rev-vdW-DF2 predicts that subsurface interstitial N under the ferromagnetic Co(0001) surface (2.1 N atoms/nm², most stable site up to 2.15 Å deep) has a largest displacement of a host atom of 0.19 Å and a strain energy of the host lattice of 0.59 eV.